First-principles data

r2SCAN-D4//ωB97X-D3(BJ) predicts that the gas-phase ligand-exchange reaction Si(CH$_{3}$)$_{4}$ + BH$_{3}$ → SiH(CH$_{3}$)$_{3}$ + BH$_{2}$CH$_{3}$ (remark: not checked against measurements) has an activation enthalpy at 298 K (from separated reactants, singlet path) of 39.5 kJ/mol.
PW6B95-D3(BJ)//ωB97X-D3(BJ) gives the gas-phase activation of NH$_{3}$ by Ir(acac)(CO)$_{2}$ to give the oxidative-addition product IrH(acac)(NH$_{2}$)(CO)$_{2}$ (acac: acetylacetonate) (remark: the same calculation in ωB97M-V missed its lab check on activation energies) an activation enthalpy at 298 K (from separated reactants, singlet path) of 169.3 kJ/mol.
PBE0-D3(BJ)//ωB97X-D3(BJ) gives gas-phase protolytic ligand exchange between TiI4 and HN(CH3)2 forming Ti(N(CH3)2)I3 and HI (remark: the same calculation in ωB97M-V missed its lab check on activation energies; the saddle lies below the separated products) an activation enthalpy at 298 K (from separated reactants, singlet path) of 17.1 kJ/mol.
PBE0-D3(BJ) predicts that the gas-phase reaction Sb(SiMe3)3 + NH3 → Sb(SiMe3)2(NH2) + SiHMe3 (remark: not checked against measurements; the barrier from the reactants' complex may be much higher) has an activation enthalpy at 298 K (one step, from separated reactants) of 223.9 kJ/mol and an activation entropy at 298 K and 1 bar (one step, from separated reactants) of -135 J/(mol K).
ωB97M-V//PBE0-D3(BJ) gives the gas-phase reaction TaMe5 + HF → TaMe4F + CH4 (remark: not checked against measurements; the reactants first form a complex; the barrier from the reactants' complex may be much higher) an activation enthalpy at 298 K (one step, from separated reactants) of -11.9 kJ/mol, a Gibbs energy of activation at 298 K and 1 bar (one step, from separated reactants) of 32 kJ/mol, a Gibbs energy of activation at 500 K and 1 bar (one step, from separated reactants) of 61 kJ/mol and a Gibbs energy of activation at 700 K and 1 bar (one step, from separated reactants) of 90 kJ/mol.
ωB97M-V//PBE0-D3(BJ) gives the gas-phase reaction Al(CH3CH(CH2)CH3)Cl2 → Al(CH3)Cl2 + CH3CHCH2 (remark: this method missed its lab check on main-group barriers) an activation enthalpy at 298 K (one step) of 148.2 kJ/mol.
PBE0-D3(BJ) predicts that the gas-phase reaction Rh(iPr-amd)3 + H2 → RhH(iPr-amd)2 + HiPr-amd (iPr-amd: N,N'-diisopropylacetamidinato) (remark: not checked against measurements; oxidative addition wasn't searched) has an activation enthalpy at 298 K (one step, from separated reactants) of 122.4 kJ/mol and an activation entropy at 298 K and 1 bar (one step, from separated reactants) of -123 J/(mol K).
ωB97M-V//PBE0-D3(BJ) gives the gas-phase reaction Al(CH3CH(CH3)O)I2 → Al(CH3)I2 + CH3CHO (remark: this method missed its lab check on main-group barriers; the saddle lies below the separated products) an activation enthalpy at 298 K (one step) of 146.6 kJ/mol.
r2SCAN-D4//ωB97X-D3(BJ) gives the gas-phase oxidative addition Ir(EtCp) + CH3OH → IrH(CH3O)(EtCp) (remark: the same calculation in ωB97M-V missed its lab check on activation energies; strong spin-orbit coupling is left out) an activation enthalpy at 298 K (from separated reactants, triplet path) of -64.2 kJ/mol.
ωB97M-V//ωB97X-D3(BJ) predicts that the gas-phase reaction CH3C(O)OH + SiCl(OSiH3)3 → HCl + Si(OSiH3)3(OC(O)(CH3)) (second reactant: a molecular model of a chloride; surface modeled: silica) (remark: not checked against measurements) has an activation enthalpy at 298 K (from separated reactants, singlet path) of 60.5 kJ/mol.
r2SCAN-D4//PBE0-D3(BJ) predicts that the gas-phase reaction SbH3 + NH3 → SbH2(NH2) + H2 (remark: not checked against measurements; the barrier from the reactants' complex may be much higher) has an activation enthalpy at 298 K (one step, from separated reactants) of 165.3 kJ/mol.
ωB97M-V gives the gas-phase reaction Ru(acac)3 → Ru(acac)2(CH3) + CH3C(O)CHCO (acac: acetylacetonate) (remark: this method missed its lab check on main-group barriers; a bond opens before this saddle, over an unknown barrier) an activation enthalpy at 298 K (one step) of 246.3 kJ/mol and an activation entropy at 298 K and 1 bar (one step) of 1 J/(mol K).
r2SCAN-D4//PBE0-D3(BJ) gives the gas-phase reaction SiH3(NMe2) → SiH2 + HNMe2 (remark: not checked against measurements; the saddle lies below the separated products) an activation enthalpy at 298 K (one step) of 255.6 kJ/mol.
r2SCAN-D4//ωB97X-D3(BJ) predicts that the gas-phase protolysis BCl3 + (CH3)2NNH2 → BCl2NHN(CH3)2 + HCl (remark: the same calculation in ωB97M-V missed its lab check on activation energies) has an activation enthalpy at 298 K (from separated reactants, singlet path) of -2.5 kJ/mol.
CCSD(T)//PBE0-D3(BJ) predicts that the gas-phase reaction SiMe3(OEt) + NH3 → SiMe2(NH2)(OEt) + CH4 (remark: not checked against measurements; the barrier from the reactants' complex may be much higher) has an activation enthalpy at 298 K (one step, from separated reactants) of 202.4 kJ/mol.
CCSD(T)//ωB97X-D3(BJ) gives the gas-phase silylation InCl3 + SiH4 → In(SiH3)Cl2 + HCl (remark: not checked against measurements; its basis overbinds saddles with such heavy atoms, so the barrier is probably too low) an activation enthalpy at 298 K (from separated reactants, singlet path) of 138.8 kJ/mol.